Computed values

amorphous Si3N4 with 4.3 NH2 and 4.3 NH per nm², (cyclopentadienyl)tris(dimethylamido)hafnium adsorbed on a full inhibitor layer of trichloro(propyl)silane (bound by Si(nPr)Cl3 + H* → SiC3H7Cl2* + HCl; 2.6 per nm²), 1.16 nm² cell | transition-state theory on optB88-vdW//r2SCAN+rVV10 (remark: not checked against measurements; one patch of a glass that a learned potential made; the slab has a lower form; with estimated vibrations) | Arrhenius activation energy for molecular desorption (250 °C): 0.97 eV | log10(k_des/s⁻¹) for molecular desorption at 150 °C: 7.6 | log10(k_des/s⁻¹) for molecular desorption at 250 °C: 9.8 | log10(k_des/s⁻¹) for molecular desorption at 350 °C: 11.3
amorphous SiO2 with 4.1×10¹⁴ OH/cm², RuO4 adsorbed on a full inhibitor layer of butyltrihydroxysilane (bound by Si(nBu)(OH)3 + H* → SiC4H11O2* + H2O; 2.8 per nm²), less one molecule per cell,, 1.45 nm² cell | transition-state theory on r2SCAN+rVV10 (remark: not checked against measurements; one patch of a glass that a learned potential made; the slab has a lower form; with estimated vibrations) | Arrhenius activation energy for molecular desorption (250 °C): 0.62 eV | log10(ν_des / s⁻¹) for desorption of the intact molecule at 250 °C: 15.4 | log10(k_des/s⁻¹) for molecular desorption at 150 °C: 7.9 | log10(k_des/s⁻¹) for molecular desorption at 250 °C: 9.4 | log10(k_des/s⁻¹) for molecular desorption at 350 °C: 10.3
bare Ru(0001), Hf(NO3)4 adsorbed on a full inhibitor layer of (dimethylamino)trimethylsilane (bound by SiMe3(NMe2) → SiC5H14N* + ½ H2; 1.9 per nm²), less one molecule per cell,, 1.57 nm² cell | transition-state theory on r2SCAN+rVV10 (remark: not checked against measurements; with estimated vibrations) | Arrhenius activation energy for molecular desorption (250 °C): 2.59 eV | log10(ν_des / s⁻¹) for desorption of the intact molecule at 250 °C: 18.8 | log10(k_des/s⁻¹) for molecular desorption at 150 °C: -12.1 | log10(k_des/s⁻¹) for molecular desorption at 250 °C: -6.1 | log10(k_des/s⁻¹) for molecular desorption at 350 °C: -2.1
clean (100)-oriented TiN surface, RuO4 adsorbed on a full inhibitor layer of acetylacetone (enol) (bound by Hacac → C5H7O2* + ½ H2; 3.4 per nm²), 1.78 nm² cell | transition-state theory on optB88-vdW//r2SCAN+rVV10 (remark: not checked against measurements; each molecule is taken to wait as the bound ion; it binds more strongly between the inhibitors; its electronic state is in doubt; the adsorbed precursor is ionized, so this holds only at about one per cell; with estimated vibrations) | Arrhenius activation energy for molecular desorption (250 °C): 1.43 eV | log10(k_des/s⁻¹) for molecular desorption at 150 °C: -1.6 | log10(k_des/s⁻¹) for molecular desorption at 250 °C: 1.6 | log10(k_des/s⁻¹) for molecular desorption at 350 °C: 3.8
amorphous HfO2 with 6.7×10¹⁴ OH/cm², Hf(NO3)4 adsorbed, 1.19 nm² cell | transition-state theory on optB88-vdW//r2SCAN+rVV10 (remark: not checked against measurements; a lower, reacted state exists; one patch of a glass that a learned potential made) | Arrhenius activation energy for molecular desorption (250 °C): 2.28 eV | log10(k_des/s⁻¹) for molecular desorption at 150 °C: -6.6 | log10(k_des/s⁻¹) for molecular desorption at 250 °C: -1.3 | log10(k_des/s⁻¹) for molecular desorption at 350 °C: 2.2 | log10(k_des/s⁻¹) for molecular desorption at 450 °C: 4.7
amorphous Al2O3 with 7.2 OH per nm², GaCl3 adsorbed, 1.11 nm² cell | transition-state theory on r2SCAN+rVV10 (remark: not checked against measurements; includes a surface proton's move; one patch of a glass that a learned potential made; the slab has a lower form) | Arrhenius activation energy for molecular desorption (250 °C): 2.10 eV | log10(ν_des / s⁻¹) for desorption of the intact molecule at 250 °C: 17.2 | log10(k_des/s⁻¹) for molecular desorption at 150 °C: -7.8 | log10(k_des/s⁻¹) for molecular desorption at 250 °C: -3.0 | log10(k_des/s⁻¹) for molecular desorption at 350 °C: 0.2 | log10(k_des/s⁻¹) for molecular desorption at 450 °C: 2.5
clean W(110), HfCl4 adsorbed, 1.13 nm² cell | transition-state theory on optB88-vdW//r2SCAN+rVV10 (remark: not checked against measurements) | Arrhenius activation energy for molecular desorption (250 °C): 2.60 eV | log10(k_des/s⁻¹) for molecular desorption at 150 °C: -13.5 | log10(k_des/s⁻¹) for molecular desorption at 250 °C: -7.6 | log10(k_des/s⁻¹) for molecular desorption at 350 °C: -3.6 | log10(k_des/s⁻¹) for molecular desorption at 450 °C: -0.7
Cu2O(100) with 5.6 bridging OH per nm² (a model of copper's native oxide), HfI4 adsorbed, 1.43 nm² cell | transition-state theory on rev-vdW-DF2//r2SCAN+rVV10 (remark: not checked against measurements; includes a rearrangement of the surface) | Arrhenius activation energy for molecular desorption (250 °C): 1.48 eV | log10(k_des/s⁻¹) for molecular desorption at 150 °C: 0.2 | log10(k_des/s⁻¹) for molecular desorption at 250 °C: 3.6 | log10(k_des/s⁻¹) for molecular desorption at 350 °C: 5.9 | log10(k_des/s⁻¹) for molecular desorption at 450 °C: 7.5